Computed values

WPt5 in P-62m, +3% uniaxial strain along [1-100]
functional: LDA
DOS within ~0.2 eV of E_F: 1.089 states/eV per atom

rutile-type osmium dioxide, +5.4% shear, axes [110] and [001]
functional: GGA-PBEsol
remark: doubtful: the average over energy may be far from the value at the Fermi level itself, and can even change the other way
DOS within ~0.2 eV of E_F: 0.518 states/eV per atom

NbCo2Cu in #225, ε_biax = +0.75% in the (001) plane
functional: LDA
DOS within ~0.2 eV of E_F: 0.359 states/eV per atom
mean Fermi velocity ⟨v_F⟩: 3.643 10⁵ m/s
strain energy: 0.257 meV atom⁻¹
half-trace of the in-plane stress tensor (compression negative): 0.760 GPa

Hf2VSe4Te2 in #156, cell parameters taken from Hf2SnSe4Te2
functional: r2SCAN+rVV10
DOS within ~0.2 eV of E_F: 0.268 states/eV per atom
degree of spin polarisation around E_F: 70.96 %
highest spin magnetic moment among all atomic sites: 1.667 μB